| Formula | Case | Method | Remark | Result |
|---|---|---|---|---|
| amorphous InGaZnO4 (cooled at 270 K/ps) | Zn atom (bonded to 4 O; to 5 O without the defect; 2.35 Å from the defect) at an O vacancy (charge 0; the missing O was bonded to 1 In and 3 Zn; nearest metals In at 1.4 Å, Zn at 1.7 Å, Zn at 2.1 Å, Zn at 2.4 Å and Ga at 3.7 Å) | HSE06 on r2SCAN geometries | such values missed their lab check; a learned potential made the glass | quadrupole coupling C_Q of ⁶⁷Zn 32.6 MHz |
| In-Ga-Zn oxide (amorphous, 2:1:2 metal atomic ratio) | Zn atom (bonded to 4 O; 3.68 Å from the defect) at an O vacancy (charge 0; the missing O was bonded to 1 In, 1 Ga and 1 Zn; nearest metals Ga at 1.5 Å, Zn at 1.6 Å, In at 2.2 Å, Zn at 3.3 Å and Zn at 3.4 Å) | r2SCAN | such values missed their lab check; a learned potential made the glass | quadrupole coupling C_Q of ⁶⁷Zn -20.8 MHz; field-gradient asymmetry η 0.79 |